Computed values

We ran DFT (r2SCAN) on nickel(II) stannate (R-3) (-2.25% [11-20] uniaxial strain) and found that its volume per atom is 11.0 Å³ per atom.